Simulation summary

r²SCAN run on ordered SrZr0.5Ti0.5N2 (P4mm, no. 99) (remark: doubtful: two programs disagree under PBEsol) finished: ⟨ε∞⟩ = 6.720, static refractive index n(0) averaged over directions = 2.592
rSCAN run on Si6C3SnGe2 (Fmm2, no. 42) (remark: doubtful: it includes the strain energy of another functional's geometry) finished: formation energy per atom = 0.37 eV per atom
optB86b-vdW run on Sr2Ca4TeSe4S (C2) (remark: doubtful: it includes the strain energy of another functional's geometry) finished: mixing enthalpy with respect to C2 Sr2Ca4TeSe5 and C2 Sr2Ca4TeS5 = 1.623 meV/atom
r²SCAN run on ScHf4Ti (Amm2), +2.4% biaxial strain in the (100) plane finished: volume = 22.4 Å^3/atom